Cd2SnS3 (Immm) was studied in HSE06, where its energy of formation equals -0.54 eV/atom.
cubic BaPdF6 (Fm-3m) was studied in HSE12s, where its computed band gap equals 5.31 eV.
Within HSE06, orthorhombic LaYCu2In6 (Amm2) is found to have a volume of 23.4 Å³/atom.
Within PBEsol+D3(BJ), triclinic C2ClNO (P-1) (P = 1.5 GPa) is found to have a volume of 14.6 Å³/atom.
Within HSE06, cubic TaCo2Ga (Fm-3m) is found to have a lowest optical phonon at the zone centre (negative if imaginary) of 178.5 cm⁻¹.
rhombohedral HgBe2S2Se (R3m) was studied in PBEsol, where its volume equals 18.2 Å³/atom.
rhombohedral MoAg2 (R-3m) was studied in PET-MAD-S 1.6 (machine-learned potential) (remark: without LO-TO splitting), where its top optical phonon equals 173 cm-1.
Within AM05, orthorhombic NbSi2 (Cmcm) is found to have a density of states within about 0.2 eV of the Fermi level of 0.425 states/eV per atom.